DFT results

bare TiN(100) surface, reaction EtOH → OEt* + H* (by O-H scission, with the H going to the surface's N; EtOH = ethanol), supercell area of 1.16 nm² by r2SCAN+rVV10 -> transition-state Bader charge of the reacting Ti atom 1.94 e, transition-state Bader charge of the reacting N atom -1.78 e, transition-state Bader charge of the reacting O atom -1.20 e, transition-state Bader charge of the reacting H atom 0.52 e
amorphous TiO2 with 4.1 OH per nm², reaction HfCp(OMe)3 → Hf(C5H5)(OMe)2* + OMe* (HfCp(OMe)3 = (cyclopentadienyl)trimethoxohafnium), 1.46 nm² cell by r2SCAN+rVV10 (remark: one patch of a glass that a learned potential made; the saddle may be that of another motion) -> transition-state Bader charge of the reacting Ti atom 2.34 e, transition-state Bader charge of the reacting Hf atom 2.55 e